Simulation summary

* hcp Fe (P63/mmc), +0.75% shear strain between [0001] and [1-100]: revTPSS average DOS within approximately ±0.2 eV of the Fermi level 1.192 states/eV per atom, Fermi velocity averaged over the Fermi surface 3.750 10⁵ m/s, strain-induced change in total energy 0.331 meV atom⁻¹, shearing stress (τ) 1.433 GPa
* Hf2Mo (Cmcm): HSE elastic Debye temperature θD 252.8 K
* TcAgF6 (R-3): GGA-PBEsol (remark: doubtful) volume per atom 15.0 Å^3/atom
* Br5Ca2CdI (No. 8), uniaxial [010] strain of +2.4%, laterally clamped: HSE06+D3(BJ) calculated band gap 3.77 eV